HSE06 hybrid DFT predicts that Sn at a substitutional site paired with the C interstitial (Sn(Si)–C(i)) in diamond cubic elemental silicon (Fd-3m) (charge -1, spin 1/2, about Cs symmetry, nucleus: Si with 1 C at 1.79 Å, 2 Si at 2.31 Å and 1 Sn at 2.62 Å, 2.67 Å from the atom with the most spin) (remark: probably depends on the cell's size; the isotropic part lacks core polarization) has a principal ²⁹Si hyperfine value (smallest in size) of -48.5 MHz, a principal ²⁹Si hyperfine value (middle in size) of -49.5 MHz and a principal ²⁹Si hyperfine value (largest in size) of -53.9 MHz.
HSE06 hybrid DFT gives O on C's site next to a vacancy of Si in 4H-SiC (P63mc) (4H polytype, charge 0, spin 1, on the hexagonal site of C and the quasi-cubic site of Si, about Cs symmetry, nucleus: Si with 4 C at 1.82 to 1.90 Å, 1.82 Å from the atom with the most spin, mean of 2 alike, the higher in isotropic coupling's size of 2 such) (remark: the isotropic part lacks core polarization) a principal ²⁹Si hyperfine value (smallest in size) of 14.3 MHz, a principal ²⁹Si hyperfine value (middle in size) of 14.4 MHz and a principal ²⁹Si hyperfine value (largest in size) of 14.7 MHz.
HSE06 hybrid DFT gives C replacing O paired with N replacing O (CO–NO) in alpha-quartz silicon(IV) oxide (charge 0, spin 1/2, about C1 symmetry, nucleus: Si with 4 O at 1.61 Å, 4.4 Å from the atom with the most spin) (remark: the isotropic part lacks core polarization) a principal ²⁹Si hyperfine value (smallest in size) of -6.92 MHz, a principal ²⁹Si hyperfine value (middle in size) of -6.96 MHz and a principal ²⁹Si hyperfine value (largest in size) of -8.84 MHz.
HSE06 hybrid DFT predicts that the Fe interstitial (Fe(i)) in β-trisilicon tetranitride (charge 0, spin 1, about S6 symmetry, nucleus: Si with 4 N at 1.73 to 1.75 Å, 2.77 Å from the atom with the most spin, mean of 6 alike) (remark: the isotropic part lacks core polarization) has a principal ²⁹Si hyperfine value (smallest in size) of 0.63 MHz, a principal ²⁹Si hyperfine value (middle in size) of 1.92 MHz and a principal ²⁹Si hyperfine value (largest in size) of 2.17 MHz.